1. tetragonal SnGeO$_{4}$ in P$\bar{4}$2$_{1}$m, vanadium at the Sn position, with 12.5% vanadium: DFT (PBEsol) total spin moment m$_{s}$ of the cell 1 μ_B, largest on-site spin moment 0.945 μ_B
2. β-manganese(II) pyrovanadate in C2/m, Cu at the Mn position (Cu$_{\mathrm{Mn}}$), site fraction 1/6: DFT (PBE) (remark: not the ground state) total spin moment m$_{s}$ of the cell 24 μ_B, largest on-site spin moment 3.682 μ_B
3. ilmenite-type LiNbO3 in R-3, neutral Nb vacancy, 40-atom cell: DFT (PBEsol) total spin moment m$_{s}$ of the cell 5 μ_B, largest on-site spin moment 0.805 μ_B
4. Al4TeSeS2 in P3m1, neutral vacant Al site (site 2 of 4), 32-atom cell: HSE06 hybrid DFT (remark: doubtful) total spin moment m$_{s}$ of the cell 0.998 μ_B
5. Al3BAs4 in R3m, neutral Al vacancy (site 3 of 3), 32-atom cell: DFT (PBE) (remark: doubtful) total spin moment m$_{s}$ of the cell 0.201 μ_B, largest on-site spin moment 0.028 μ_B
6. monoclinic silicon(IV) oxide in C2, Al at the Si position (AlSi) (site 1 of 3), site fraction 1/8: WC total spin moment m$_{s}$ of the cell 1 μ_B, largest on-site spin moment 0.230 μ_B
7. monoclinic BaCuB$_{2}$O$_{5}$ in C2, neutral interstitial H (H$_{\mathrm{i}}$), supercell of 27 atoms: DFT (PBE) (remark: doubtful) total spin moment m$_{s}$ of the cell 2 μ_B
8. rhombohedral RbBe$_{2}$BO$_{3}$F$_{2}$ in R32, neutral B vacancy defect (VB), supercell of 36 atoms: LAK total spin moment m$_{s}$ of the cell 3 μ_B, largest on-site spin moment 0.773 μ_B
9. Ruddlesden–Popper Sr$_{3}$Ti$_{2}$O$_{7}$ in I4/mmm, N at the O position (NO) (site 3 of 3), with 3.57% nitrogen: LAK total spin moment m$_{s}$ of the cell 1 μ_B, largest on-site spin moment 0.559 μ_B
10. orthorhombic Na$_{2}$ZnBr$_{4}$ in Pnma, neutral Br vacancy defect (VBr) (site 1 of 3), supercell of 28 atoms: PBEsol+D3 total spin moment m$_{s}$ of the cell 1 μ_B, largest on-site spin moment 0.566 μ_B
11. Janus SnSSe, As at the Se position (AsSe), with 16.7% arsenic: HSE06 hybrid DFT (remark: doubtful) total spin moment m$_{s}$ of the cell 0.000 μ_B, largest on-site spin moment 0.000 μ_B
12. beta-trisilicon tetranitride in P6$_{3}$/m, neutral N vacancy defect (VN) (site 1 of 2), supercell of 28 atoms: RPBE total spin moment m$_{s}$ of the cell 1 μ_B, largest on-site spin moment 0.213 μ_B
13. Mg2SiO4 in Fd-3m, Ga substituting for Si, 12.5% Ga: DFT (PBEsol) total spin moment m$_{s}$ of the cell 0.999 μ_B, largest on-site spin moment 0.080 μ_B
14. gallium monophosphide, Si at the Ga position (SiGa), with 12.5% silicon: PBE+D3 (remark: doubtful) total spin moment m$_{s}$ of the cell 0.000 μ_B, largest on-site spin moment 0.000 μ_B
15. trigonal Ga$_{6}$Al$_{12}$P$_{3}$Si$_{2}$As$_{13}$ in P31m, closely spaced impurity pair: DFT-LDA (remark: doubtful) total spin moment m$_{s}$ of the cell 0.373 μ_B, largest on-site spin moment 0.038 μ_B
16. trigonal Zn$_{2}$SSe in P3m1, Fe at the Zn position (FeZn) (next to 3 S and 1 Se), biaxial ε$_{∥}$ = +3% on (0001), doping level 1/18: r2SCAN meta-GGA total spin moment m$_{s}$ of the cell 4 μ_B, largest on-site spin moment 3.485 μ_B
17. HfSSe in P3m1, Cl substituting for Se (site 1 of 4), 25% Cl: optB88-vdW (remark: doubtful) total spin moment m$_{s}$ of the cell 0.171 μ_B, largest on-site spin moment 0.118 μ_B
18. triclinic TiSiC$_{2}$ in P1, neutral C vacancy defect (VC) (site 7 of 8), supercell of 48 atoms: DFT (PBE) (remark: doubtful: the moment doesn't fit the electron count, so bands are partly filled on this k-mesh) total spin moment m$_{s}$ of the cell 1.376 μ_B, largest on-site spin moment 0.121 μ_B
19. GeSi2N4 in I-42d, O substituting for N, 1 in 16: DFT (PBE) total spin moment m$_{s}$ of the cell 0.999 μ_B, largest on-site spin moment 0.330 μ_B
20. tetragonal CdZnSe$_{2}$ in P$\bar{4}$m2, neutral Cd vacancy defect (VCd), supercell of 32 atoms: DFT-LDA (remark: doubtful: the moment doesn't fit the electron count, so bands are partly filled on this k-mesh) total spin moment m$_{s}$ of the cell 0.797 μ_B, largest on-site spin moment 0.121 μ_B
21. tetragonal GeSiS$_{4}$ in I$\bar{4}$, Bi at the Si position (BiSi), site fraction 1/5: DFT (PBEsol) total spin moment m$_{s}$ of the cell 0.998 μ_B, largest on-site spin moment 0.129 μ_B
22. W3MoS2Se6 in P3m1, Sb substituting for Se (site 6 of 6), 5.56% Sb: PBE+D3(BJ) (remark: doubtful) total spin moment m$_{s}$ of the cell 0.147 μ_B, largest on-site spin moment 0.021 μ_B
23. monoclinic Mg$_{2}$Zn$_{3}$Te$_{5}$ in Cm, Ag at the Zn position (AgZn) (site 3 of 3), site fraction 1/9: DFT-LDA (remark: doubtful) total spin moment m$_{s}$ of the cell 0.298 μ_B, largest on-site spin moment 0.056 μ_B
24. rutile magnesium difluoride in P4$_{2}$/mnm, O at the F position (OF), site fraction 1/16: r2SCAN meta-GGA total spin moment m$_{s}$ of the cell 1 μ_B, largest on-site spin moment 0.804 μ_B